r2SCAN run on ordered Sn0.25Ge0.75Te (#160) finished: unit-cell parameter a = 8.533 Å, c-axis lattice parameter = 11.26 Å
LAK run on RaTe (radium telluride) (#225), (001) facet, 10.7 Å thick film (remark: doubtful: it includes the strain energy of another functional's geometry) finished: E_surf = 0.28 J/m^2
HSEsol run on NiAs-type barium oxide (#194), (11-20) facet, 7.5 Å thick film finished: theoretical bandgap energy = 2.03 eV [lab value: bulk BaO (NaCl structure, Fm-3m): band gap 3.98 eV (2 K, direct, at X)]
PBEsol run on Ca2CdAsSb (Cmc21) finished: bulk elastic modulus = 43 GPa
r2SCAN+rVV10 run on TiCoScSi2 (#12), (010) facet, 7.7 Å thick film finished: E_surf = 2.55 J/m^2
r2SCAN run on PtRh2Mg (#123), Cu substitutional on Rh, 1 of 16 replaced finished: DOS near E_F (about ±0.4 eV) = 0.771 states/eV per atom
r2SCAN run on Au3Y2La3 (#71), (001) facet, 10.9 Å thick film finished: E_surf = 1.32 J/m^2
PBEsol run on SnSi5 (#36), neutral Si on the Sn site, supercell size: 36 atoms finished: DOS near E_F (about ±0.4 eV) = 0.072 states/eV per atom
r2SCAN run on CaNbB4 (P6/mmm), (11-20) surface, 6.2 Å film finished: work function Φ = 3.59 eV
r2SCAN+D3(BJ)-ATM run on Pt4Ag (R-3m) finished: DOS near E_F (about ±0.2 eV) = 1.264 states/eV per atom
HSE06 run on Mg5Pd (P31m), neutral Mg-on-Pd antisite, 72-atom cell finished: DOS near E_F (about ±0.4 eV) = 0.314 states/eV per atom
PBEsol run on BeCd4Te5 (Imm2), (100) surface, 4.4 Å film finished: conduction band minimum below the vacuum level = 3.27 eV
PBEsol run on RuCo2PtAl4 (R-3m), (11-20) surface, 6.2 Å film finished: E_surf = 2.17 J/m^2
HSE06 run on ScK3Cl6 (#148), Pb substitutional on Sc, 1 of 4 replaced finished: unit-cell parameter a = 7.784 Å, c-axis lattice parameter = 18.27 Å, average bond length at the dopant site (6 nearest neighbors) = 2.690 Å, relative variation of the volume per atom = 2.483 %
HSE06 run on Hf2Se (dihafnium selenide) (#194) (remark: doubtful: it includes the strain energy of another functional's geometry) finished: formation energy from the elements = -0.96 eV/atom
HSE06 run on MoNb6 (#12) finished: DOS near E_F (about ±0.2 eV) = 1.028 states/eV per atom